Calculated properties

When Zr$_{4}$NbN$_{4}$ [I4/m] is calculated with DFT (r2SCAN), the orbital-resolved DOS at E$_{F}$ for Zr 4d (eV⁻¹ per Zr atom) is 0.39, the orbital-resolved DOS at E$_{F}$ for Nb 4d (eV⁻¹ per Nb atom) is 0.89 and the orbital-resolved DOS at E$_{F}$ for N 2p (eV⁻¹ per N atom) is 0.098.

We ran DFT (r2SCAN) on Mn2Al3Si2 [Cm] and found that its orbital-resolved DOS at E$_{F}$ for Mn 3d (eV⁻¹ per Mn atom) is 0.63, its orbital-resolved DOS at E$_{F}$ for Al 3p (eV⁻¹ per Al atom) is 0.15 and its orbital-resolved DOS at E$_{F}$ for Si 3p (eV⁻¹ per Si atom) is 0.044.